| formula | system | theory | remark | result |
|---|---|---|---|---|
| the reaction NH* → H* + N* on tetragonal MoSi2(112) | - | non-spin-polarized r2SCAN+rVV10//rev-vdW-DF2 in VASP | the same calculation in rev-vdW-DF2 missed its lab check; these minima needn't be the lowest | Ea (forward, from the last local minimum before the TS) 1.372 eV; activation energy for the back reaction from the local minimum just after the saddle point 0.665 eV |
| c-elemental silicon | F_i, energetically preferred configuration in each charge state | hybrid DFT (HSE06) | - | relaxation volume in charge state -1 with the Fermi level at the valence band maximum 5.5 Å3; charge-state -1 relaxation volume, Fermi level pinned to the conduction band edge 8.3 Å3; dΔE_f/dε for (001) in-plane biaxial strain (positive in tension), q = -1, εF = 0 at the VBM -42 meV/%; ∂E_form/∂ε for [110] uniaxial loading with free lateral relaxation, tensile strain positive, charge -1, Fermi energy at the VBM -20 meV/% |
| substitutional Ru at the Al site of the Σ5 (310)[001] symmetric tilt grain boundary in CsCl-type RuAl | antisite atoms at a planar density of 1 per 0.84 nm² | DFT (r2SCAN) | not checked against measurements | segregation energy at the free surface minus that at the interface per antisite atom (both negative if bound), with the antisite atom in its as-cleaved surface site 1.01 eV; change in the work of separation per area (antisite atom left where the cleavage finds it) 0.19 J/m²; free-surface segregation energy from a substitutional site in bulk RuAl (negative if bound) (antisite atom left where the cleavage finds it) 0.57 eV |
| Si dangling bond (backed by three Si) near the interface of HfO2/nitrided SiO2 on Si(001) | 1.1 Å beneath the top (001) surface of Si in contact with SiO2, interface 1 | hybrid DFT (HSE06) | one site in one model; shallow levels aren't counted | stable charge state at the Si VBM 1 e; equilibrium defect charge for the Fermi level at EC of Si -1 e |